Computed values

Crystal & Space group & Case & Theory & Remark & ⁷⁵As isotropic hyperfine coupling constant a$_{iso}$ [MHz] & ⁷⁵As anisotropic hyperfine constant b (A∥ = a + 2b) [MHz] \\
\hline
zinc-blende GaAs & F-43m & Be on Ga's site next to O on As's site, charge -1, spin 1/2, about Cs symmetry, nucleus: As with 4 Ga at 2.44 to 2.46 Å, 2.46 Å from the atom with the most spin & DD-PBE0 on HSE06 geometries & this charge is never the stable one; the isotropic part lacks core polarization & 81.5 & 17.7 \\